ordered GaP$_{0.5}$Sb$_{0.5}$ (space group I$\bar{4}$2d, #122) by HSE06 -> volume per atom 24.2 Å³/atom
Pb₆STeSe₄ (space group Cm) by HSE06 -> volume per atom 29.7 Å³/atom
Ca2ScBiO6 (space group P21/c) by SevenNet-l3i5+D3(BJ) (machine-learned potential) -> volume per atom 13.0 Å³/atom
CaBaGe (space group Pnma, #62) by r2SCAN -> volume per atom 33.4 Å³/atom
Sn$_2$V$_5$TiO$_2$ (space group Amm2, #38) by PBEsol -> volume per atom 13.6 Å³/atom
Cu$_4$Ni$_3$ (space group C2/m, #12) by r2SCAN -> volume per atom 11.2 Å³/atom
Mo$_{10}$W$_3$TiTa$_2$ (space group Pmmm, #47) by MACE-MPA-0 (machine-learned potential) -> volume per atom 16.1 Å³/atom
Sn$_4$Pd$_3$ (space group C2/m, #12) by PET-OMAD-S (machine-learned potential) -> volume per atom 20.7 Å³/atom
SnCdPb$_2$Se$_4$ (space group R3m, #160) by HSE06 -> volume per atom 27.2 Å³/atom
GaAl$_2$CuIr$_4$ (space group Fmm2, #42) by PET-OMAD-S (machine-learned potential) -> volume per atom 13.3 Å³/atom
Pd$_3$Co$_4$ (space group Immm, #71) by PBEsol -> volume per atom 12.4 Å³/atom
Ni$_2$ScSb (space group Fm$\bar{3}$m, #225) by LDA -> volume per atom 14.2 Å³/atom
Au$_2$MgCa (space group P4/mmm, #123) by PBEsol -> volume per atom 20.0 Å³/atom
BiSnIn (space group P3m1, #156) by r2SCAN -> volume per atom 28.7 Å³/atom
Pb$_4$Li$_4$YGdCa$_2$ (space group C2/m, #12) by r2SCAN -> volume per atom 25.2 Å³/atom
ScCl$_2$Br (space group C2/m, #12) by rev-vdW-DF2 -> volume per atom 27.1 Å³/atom